Crystal & Space group & System & Theory & Remark & Result \\
\hline
surface-fluorinated monoclinic HfO$_2$($\bar{1}$11) (F coverage: 18.3 atoms/nm²) & - & top Hf atom (originally bonded to already come out onto the surface, 6.3 Å from its site, and has 6 F) carrying 3 H (the surface has 3 F fewer), reconstructed surface, 1.31 nm² cell & r2SCAN+rVV10 & the surface has many rebuilt forms, and lower ones may exist; the surface is metastable, as it has a lower form & Bader charge of the Hf atom 2.66 e; total Bader charge of the ligands -1.68 e; outward displacement of the Hf atom -1.38 Å; length of the Hf atom's shortest bond to the surface 2.12 Å; number of the Hf atom's remaining bonds to the surface 2 \\
HfF$_4$ (amorphous) & - & top Hf atom (originally bonded to 6 F) carrying 3 Cl (the surface has 3 F fewer), 1.39 nm² supercell & r2SCAN+rVV10 & a state may be metastable; one site of one small amorphous model & Bader charge of the Hf atom 2.65 e; total Bader charge of the ligands -1.82 e; outward displacement of the Hf atom 0.06 Å; length of the Hf atom's shortest bond to the surface 2.04 Å; number of the Hf atom's remaining bonds to the surface 3 \\
ZnInGaO$_4$ & R3m, rhombohedral & point defect Hf$_{Zn}$ & r²SCAN & - & Bader charge of the Hf atom (defect charge +2) 2.62 e \\
alpha-SnO & P4/nmm, tetragonal & point defect Hf$_{Sn}$ & r2SCAN+rVV10 & - & Bader charge of the Hf atom (defect charge +1) 2.14 e \\
amorphous HfO2 with 6.7 F per nm² & - & top Hf atom (originally bonded to 5 F and 1 O) carrying 1 OCH3 (the surface has 1 F fewer), 1.19 nm² cell & r2SCAN+rVV10 & one patch of a glass that a learned potential made; the surface is metastable, as it has a lower form & Bader charge of the Hf atom 2.79 e; total Bader charge of the ligands -0.65 e; outward displacement of the Hf atom 0.02 Å; length of the Hf atom's shortest bond to the surface 1.97 Å; number of the Hf atom's remaining bonds to the surface 4 \\
HfF$_4$(100) with a single HfF$_4$ unit added & - & added Hf atom (originally bonded to 6 F) carrying 2 Cl (the surface has 2 F fewer), 1.52 nm² supercell & r2SCAN+rVV10 & - & Bader charge of the Hf atom 2.76 e; total Bader charge of the ligands -1.23 e; outward displacement of the Hf atom -0.21 Å; length of the Hf atom's shortest bond to the surface 1.96 Å; number of the Hf atom's remaining bonds to the surface 4 \\
3C-SiC & F$\bar{4}$3m, cubic & point defect Hf$_{Si}$ & r²SCAN & - & Bader charge of the Hf atom (defect charge 0) 2.07 e \\
W-site Hf in free-standing 2H-WS$_2$ single layer & - & - & HSE & such sites, shapes and spins missed their lab check & Bader charge of the Hf atom (charge -1) 1.96 e; net spin moment (charge -2) 0.0 μB; distance from the Hf atom to its nearest neighbour, S (charge -2) 2.49 Å; Bader charge of the Hf atom (charge -2) 1.95 e \\
YAl3N4 & Cm & Hf on Y's site, an ordered alloy & r²SCAN & - & Bader charge of the Hf atom (defect charge +1) 2.29 e \\
cristobalite-like GeSe2 & I-42d & Hf on Ge's site & r2SCAN+rVV10 & - & Bader charge of the Hf atom (defect charge 0) 1.99 e; Bader charge of the Hf atom (defect charge -2) 2.00 e \\
ordered In$_{0.125}$Al$_{0.875}$N & Cm, monoclinic & point defect Hf$_{Al}$, ordered alloy, Wyckoff position 4b, coordinated by 4 N at an average distance of 1.89 Å & r²SCAN & - & Bader charge of the Hf atom (defect charge +1) 2.33 e \\
zinc-blende ZnTe & - & point defect Hf$_{Zn}$ & r2SCAN+rVV10 & - & Bader charge of the Hf atom (defect charge +2) 1.82 e; Bader charge of the Hf atom (defect charge +1) 1.59 e; Bader charge of the Hf atom (defect charge -1) 1.46 e; Bader charge of the Hf atom (defect charge -2) 1.51 e \\